{"formula": "Fe₅₄B₂₀Co₂₀Ta₆ amorphous alloy", "xc": "r2SCAN", "remark": "a learned potential made the glass", "density [g/cm³]": 8.532, "mean coordination": 12.3, "mean bond length [Å]": 2.485, "formation energy [eV/atom]": -0.00612}
{"formula": "a-Ta₂O₅–TiO₂–Nb₂O₅ (35 mol% Ta₂O₅, 60.1 mol% TiO₂, 4.9 mol% Nb₂O₅)", "xc": "r2SCAN+rVV10", "remark": "a learned potential made the glass", "density [g/cm³]": 6.019, "Young's modulus [GPa]": 97.3, "mean coordination of the cations": 5.56, "mean bond length [Å]": 1.941, "formation energy [eV/atom]": -3.12}
{"formula": "a-Ta₂O₅–Nb₂O₅–Bi₂O₃ (50 mol% Ta₂O₅, 30 mol% Nb₂O₅, 20 mol% Bi₂O₃)", "xc": "r2SCAN+rVV10", "remark": "a learned potential made the glass", "density [g/cm³]": 6.590, "Young's modulus [GPa]": 65.5, "mean coordination of the cations": 5.52, "mean bond length [Å]": 2.029, "formation energy [eV/atom]": -2.72}
{"formula": "a-Si₀.₆₈B₀.₁₇La₀.₁₅O₀.₅₇N₀.₈₅", "xc": "r2SCAN+rVV10", "remark": "a learned potential made the glass", "density [g/cm³]": 3.435, "Young's modulus [GPa]": 128, "mean coordination of the cations": 4.27, "mean bond length [Å]": 1.897, "formation energy [eV/atom]": -1.85}
{"formula": "Fe₈₅B₅Ni₅P₅ amorphous alloy", "xc": "r2SCAN", "remark": "a learned potential made the glass", "density [g/cm³]": 7.473, "mean coordination": 12.4, "mean bond length [Å]": 2.554, "formation energy [eV/atom]": 0.0470}
{"formula": "a-W₅₅B₃₇Si₈", "xc": "r2SCAN", "remark": "a learned potential made the glass", "density [g/cm³]": 14.62, "mean coordination": 11.0, "mean bond length [Å]": 2.571, "formation energy [eV/atom]": 0.0434}
{"formula": "amorphous Ge20Sb10Se70", "xc": "r2SCAN+rVV10", "remark": "a learned potential made the glass", "density [g/cm³]": 4.414, "Young's modulus [GPa]": 14.1, "mean coordination": 2.51, "mean bond length [Å]": 2.439, "formation energy [eV/atom]": -0.162}
{"formula": "a-Se₄₉Ge₄₅As₆", "xc": "r2SCAN+rVV10", "remark": "a learned potential made the glass", "density [g/cm³]": 4.658, "Young's modulus [GPa]": 27.7, "mean coordination": 2.96, "mean bond length [Å]": 2.456, "formation energy [eV/atom]": -0.118}
{"formula": "a-Te₆₄Si₂₁Sb₁₅", "xc": "r2SCAN+rVV10", "remark": "a learned potential made the glass", "density [g/cm³]": 4.920, "Young's modulus [GPa]": 18.2, "mean coordination": 2.64, "mean bond length [Å]": 2.661, "formation energy [eV/atom]": 0.0130}
{"formula": "amorphous Si80Al20 oxide", "xc": "a learned potential", "density [g/cm³]": 2.248, "number density [atoms/nm³]": 67.38, "mean coordination of the cations": 4.016}
{"formula": "Ni₆₄La₂₆W₁₀ amorphous alloy", "xc": "r2SCAN", "remark": "a learned potential made the glass", "density [g/cm³]": 8.865, "mean coordination": 11.1, "mean bond length [Å]": 2.835, "formation energy [eV/atom]": -0.0763}
{"formula": "a-SiO₂–La₂O₃–Nb₂O₅–Bi₂O₃ (60.1 mol% SiO₂, 16.8 mol% La₂O₃, 13.3 mol% Nb₂O₅, 9.8 mol% Bi₂O₃)", "xc": "r2SCAN+rVV10", "remark": "a learned potential made the glass", "density [g/cm³]": 4.804, "Young's modulus [GPa]": 66.4, "mean coordination of the cations": 5.33, "mean bond length [Å]": 2.103, "formation energy [eV/atom]": -2.96}
{"formula": "amorphous Si54Mg40B6 oxide", "xc": "r2SCAN+rVV10", "remark": "a learned potential made the glass", "density [g/cm³]": 2.567, "Young's modulus [GPa]": 79.3, "mean coordination of the cations": 4.25, "mean bond length [Å]": 1.799, "formation energy [eV/atom]": -2.94}
{"formula": "a-TiO₂–Bi₂O₃ (84.4 mol% TiO₂, 15.6 mol% Bi₂O₃)", "xc": "r2SCAN+rVV10", "remark": "a learned potential made the glass", "density [g/cm³]": 5.522, "Young's modulus [GPa]": 88.9, "mean coordination of the cations": 5.69, "mean bond length [Å]": 2.056, "formation energy [eV/atom]": -2.84}
{"formula": "a-SiO₂–B₂O₃–ZrO₂ (67 mol% SiO₂, 13.6 mol% B₂O₃, 19.3 mol% ZrO₂)", "xc": "r2SCAN+rVV10", "remark": "a learned potential made the glass", "density [g/cm³]": 2.627, "Young's modulus [GPa]": 55.1, "mean coordination of the cations": 4.01, "mean bond length [Å]": 1.674, "formation energy [eV/atom]": -2.97}
{"formula": "a-Si₀.₅B₀.₂₈La₀.₁₇Y₀.₀₅O₀.₈₈N₀.₅₈", "xc": "r2SCAN+rVV10", "remark": "a learned potential made the glass", "density [g/cm³]": 3.453, "Young's modulus [GPa]": 90.7, "mean coordination of the cations": 4.24, "mean bond length [Å]": 1.913, "formation energy [eV/atom]": -2.26}
{"formula": "a-Ta₂O₅–TiO₂–Bi₂O₃ (35.7 mol% Ta₂O₅, 57.1 mol% TiO₂, 7.1 mol% Bi₂O₃)", "xc": "r2SCAN+rVV10", "remark": "a learned potential made the glass", "density [g/cm³]": 6.600, "Young's modulus [GPa]": 95.5, "mean coordination of the cations": 5.68, "mean bond length [Å]": 1.998, "formation energy [eV/atom]": -3.00}
{"formula": "amorphous Au40Ni35P25", "xc": "r2SCAN", "remark": "a learned potential made the glass", "density [g/cm³]": 11.90, "mean coordination": 10.1, "mean bond length [Å]": 2.626, "formation energy [eV/atom]": -0.139}
{"formula": "amorphous Ta50Bi35Nb15 oxide", "xc": "r2SCAN+rVV10", "remark": "a learned potential made the glass", "density [g/cm³]": 7.536, "Young's modulus [GPa]": 70.0, "mean coordination of the cations": 5.76, "mean bond length [Å]": 2.102, "formation energy [eV/atom]": -2.55}
{"formula": "a-S₆₃Ge₂₂Ag₁₅", "xc": "r2SCAN+rVV10", "remark": "a learned potential made the glass", "density [g/cm³]": 3.732, "Young's modulus [GPa]": 27.8, "mean coordination": 3.10, "mean bond length [Å]": 2.363, "formation energy [eV/atom]": -0.173}
{"formula": "a-Si₀.₆Al₀.₄O₁.₆₇N₀.₀₉", "xc": "r2SCAN+rVV10", "remark": "a learned potential made the glass", "density [g/cm³]": 2.517, "Young's modulus [GPa]": 89.8, "mean coordination of the cations": 4.10, "mean bond length [Å]": 1.693, "formation energy [eV/atom]": -2.90}
{"formula": "W₆₉Cu₂₂Ta₉ amorphous alloy", "xc": "r2SCAN", "remark": "a learned potential made the glass", "density [g/cm³]": 16.73, "mean coordination": 12.5, "mean bond length [Å]": 2.816, "formation energy [eV/atom]": 0.415}
{"formula": "amorphous As24Sb13Ge11.5Te51.5", "xc": "a learned potential", "density [g/cm³]": 5.438, "number density [atoms/nm³]": 30.36, "mean coordination": 2.812}
{"formula": "a-As₂₅Sb₂₅Se₅₀", "xc": "r2SCAN+rVV10", "remark": "a learned potential made the glass", "density [g/cm³]": 4.993, "Young's modulus [GPa]": 19.8, "mean coordination": 2.57, "mean bond length [Å]": 2.570, "formation energy [eV/atom]": -0.0864}